RhIrO4 (space group Cmmm), +1.6% uniaxial strain along [001]; DFT (r2SCAN); near-Fermi-level density of states (DOS, window half-width ≈ 0.2 eV) 0.502 states/eV per atom
Sr₂ZrNbO₆ (space group P4/mmm, No. 123), at a pressure of 8 GPa; DFT-PBE; lattice constant a 4.054 angstrom; c 8.127 angstrom; ρ 5.660 g/cm^3; mean nearest-neighbour distance 2.184 angstrom; shortest bond length from Sr to its first coordination sphere 2.863 angstrom; maximum first-shell bond length around strontium 2.877 angstrom
Cu2HgSnS4 (space group I-42m); DFT-PBE; lattice constant a 5.639 angstrom; c 11.06 angstrom; ρ 5.425 g/cm^3; mean nearest-neighbour distance 2.379 angstrom; minimum distance from Hg to any other atom 2.596 angstrom [experimental value: a = 5.566, c = 10.88 Å (stannite, 300 K), density 5.56 g/cm³ (tetragonal, experimental density)]
Cu (space group Fm-3m), +1% biaxial strain in the (001) plane; DFT-PBEsol (remark: doubtful: the differences between the cells may be largely numerical noise or rounding); near-Fermi-level density of states (DOS, window half-width ≈ 0.2 eV) 0.299 states/eV per atom
SnSiO₄ (space group Pnc2, No. 30); DFT-PBEsol; compression modulus 218 GPa
Na₂SiO₃ (space group Cmc2₁, No. 36), +1% (010) biaxial strain; r²SCAN+D4 (remark: doubtful); hole eff. mass (directional harmonic avg.) 3.304 m0
MoReSe₄ (space group P6̄m2, No. 187); MS2; net magnetization 0.07 Bohr magnetons per atom
Hf₂SnGeO₈ (space group Cmmm, No. 65); DFT-PBE; hole eff. mass (directional harmonic avg.) 1.773 m0
Zn₇S₄Se₃ (space group R3m, No. 160); DFT (r2SCAN); hole eff. mass (directional harmonic avg.) 0.422 m0
Hg₄CI₄ (space group I4/mmm, No. 139); DFT-PBEsol; formation energy 0.37 eV/atom
HfSiC2 (space group R3m); PET-OMat-S (machine-learned potential); lowest ω_opt(Γ) (< 0 if imaginary) 128.5 cm⁻¹
pyrochlore Cd₂Sb₂O₇, under uniaxial strain of +3% in the [001] direction, other dimensions fixed; DFT-PBEsol (remark: doubtful: the differences between the cells may be largely numerical noise or rounding); conduction-band effective mass 0.16 m0
TaMnB4 (space group R3m), -1% biaxial strain in the (0001) plane; DFT-PBEsol; theoretical E_gap 0.00 eV
InBNP (space group P6̄m2, No. 187); r²SCAN+rVV10 (remark: doubtful: it relaxed to a cell whose proportions differ from the given one's by over 8%); average volume per atom 18.1 A^3/atom
InGa₄AlSb₆ (space group Cm, No. 8), -3% (001) biaxial strain; DFT (LDA); strain energy 16.87 meV/atom; mean in-plane normal stress in the tension-positive convention -3.225 GPa
Pb₂SnSeTe₂ (space group Cm, No. 8), biaxially strained by -2.25% in the (100) plane, cell otherwise fixed; RPBE (remark: doubtful: the gap is so narrow that the bands may be crossed or inverted); theoretical E_gap 0.04 eV
TaMoCo₂ (space group Cmmm, No. 65); DFT (LDA); theoretical E_gap 0.00 eV
Ir₂Ni₂SiGe₃ (space group Pm, No. 6); DFT-PBEsol; near-Fermi-level density of states (DOS, window half-width ≈ 0.2 eV) 0.323 states/eV per atom
Cd₂HgZnS₄ (space group P3m1, No. 156), P3m1 ordering, 40% unlike pairs; PET-OMat-S (machine-learned potential); average volume per atom 24.9 A^3/atom
MgCdSn₂O₆ (space group R3, No. 146), +1.8% shear, axes [112̄0] and [0001]; PBE+D3(BJ); conduction-band effective mass 0.20 m0
SnGeSi₁₂ (space group R3m, No. 160); PET-MAD-S 1.6 (machine-learned potential) (remark: without LO-TO splitting); maximum zone-center phonon frequency (no LO-TO splitting) 500 cm⁻¹
CuGaZn (space group Pmmm, No. 47); PET-OMAD-S (machine-learned potential); average volume per atom 15.5 A^3/atom
hcp Al (space group P6₃/mmc, No. 194); EAM (force field); elastic tensor component C44 16.09 GPa
CoZn₃Cr₈O₁₆ (space group C222, No. 21); DFT (r2SCAN); net magnetization 0.11 Bohr magnetons per atom